Calculated properties

1. intermetallic Mg4PdZn2 in #166, Mn incorporated on the Mg sublattice (7-fold site), substituted fraction x = 1/16: HSE06 D(E) averaged from about 0.4 eV below to about 0.4 eV above E_F 0.291 states/eV per atom, degree of spin polarisation around E_F -3.36 %, total spin moment m_s of the cell 4.552 μ_B, largest atomic spin magnetic moment 4.505 μ_B
2. intermetallic Pt2Pd3Cu in #123, (110) facet, 7.8 Å thick film: r2SCAN D(E) averaged from about 0.2 eV below to about 0.2 eV above E_F 1.353 states/eV per atom
3. intermetallic BaMg2LaCo in #123, neutral La on the Mg site, 30-atom supercell, elemental reference states: r2SCAN ΔE_f 0.51 eV
4. intermetallic Nb6WPd in #139, (100) facet, 9.2 Å thick film: PBEsol calculated E_g 0.00 eV
5. Li3As in P63/mmc, (0001) surface, 3.9 Å film: PBEsol surface energy σ 0.51 J/m^2
6. Ba4NiSbO8 in P2/m: HSE06 calculated ε(lowest unoccupied) − ε(highest occupied) 1.594 eV, largest atomic spin magnetic moment 1.135 μ_B
7. lead diselenide in #140, (100) facet, 6.4 Å thick film: r2SCAN+rVV10 ionization potential (IP) 5.04 eV
8. tantalum gallium carbide (Ta3GaC) in #63, Mo incorporated on the Ta sublattice (15-fold site), substituted fraction x = 1/18: PBEsol substitution energy E_sub 0.64 eV
9. silver metaborate in #122: HSE06 E_f -1.45 eV/atom
10. Ti2TaSn in P4/mmm, (110) surface, 9.6 Å film: LDA workfunction 4.68 eV
11. Ti2SiAs3 in #115, neutral O in an interstitial position, calculated in a cell of 24 atoms: PBEsol D(E) averaged from about 0.4 eV below to about 0.4 eV above E_F 0.341 states/eV per atom
12. hafnium selenide (Hf3Se) in #82, (100) facet, 10.8 Å thick film: MVS workfunction 3.22 eV
13. CuSr2O2ClI in #107, neutral Cu on the Sr site (site 2 of 2), 35-atom supercell, elemental reference states: MACE-MPA-0 (machine-learned potential) ΔE_f 6.15 eV
14. intermetallic MgRh2Al in #225, neutral C in an interstitial position, calculated in a cell of 32 atoms: PBEsol D(E) averaged from about 0.4 eV below to about 0.4 eV above E_F 0.275 states/eV per atom
15. Sr2Ba2N2FBr in #10: SevenNet-0+D3(BJ) (machine-learned potential) G_Hill 21.06 GPa, VRH-averaged elastic modulus E 55.08 GPa, ω_max(Γ) of the simulation cell 358.9 cm-1, Poisson's ratio ν_H in the Hill approximation 0.308, aggregate compressional wave velocity V_P 3.904 km/s, polycrystalline shear wave velocity 2.058 km/s
16. intermetallic Fe7GaAl4 in #164, (10-10) facet, 7.0 Å thick film: PET-OMat-S (machine-learned potential) (remark: doubtful: the cells may differ in a second way, such as a distortion that only some of them made, so their differences needn't come from the stated change) surface energy σ 1.96 J/m^2
17. Y6As5Bi in C2/m, (010) surface, 18.6 Å film: r2SCAN+SOC D(E) averaged from about 0.2 eV below to about 0.2 eV above E_F 0.142 states/eV per atom
18. CuMgSiO4 in #74: PBEsol E_f -2.10 eV/atom
19. BeMgSi2As3P in #1: PET-OMAD-S (machine-learned potential) polycrystalline shear wave velocity 3.276 km/s, Debye temperature from elastic constants 397.7 K
20. Ba3Se2Po in #164, (11-20) facet, 9.5 Å thick film: r2SCAN E_vac − E_CBM 1.99 eV
21. intermetallic FeNi9Zn2 in #123, neutral vacant Ni site (site 1 of 4), calculated in a cell of 48 atoms: BEEF-vdW D(E) averaged from about 0.4 eV below to about 0.4 eV above E_F 1.003 states/eV per atom, degree of spin polarisation around E_F -40.87 %, total spin moment m_s of the cell 25.2 μ_B, largest atomic spin magnetic moment 2.788 μ_B
22. intermetallic TaNb3Pt8 in #71: r2SCAN+SOC (remark: doubtful: it includes the strain energy of another functional's geometry) energy relative to the composition-weighted average of TaPt2 and NbPt2 in their I4/mmm forms 0.142 meV per atom
23. AlGaMgSe3Te in #1, neutral Ga on the Al site, 35-atom supercell, elemental reference states: optB88-vdW (remark: doubtful: it includes the strain energy of another functional's geometry) ΔE_f 0.82 eV
24. intermetallic VIr2Co in #123, neutral Ir on the vanadium site, calculated in a cell of 32 atoms: HSE06 D(E) averaged from about 0.4 eV below to about 0.4 eV above E_F 0.513 states/eV per atom